According to r²SCAN, Ce1 O9 Ta3 in Pmmm has a net magnetic moment μ of 0.00 μB/atom. According to GGA-PBE, Cr3 Cs1 S3 in P63/m has a heat of formation of -0.83 eV/atom. According to r²SCAN, Ni4 Si2 Ta1 in P42/mnm has a net magnetic moment μ of 0.00 μB/atom. At the r²SCAN level, Au5 Ga2 V1 in Pmc21 shows a K0 of 112 GPa.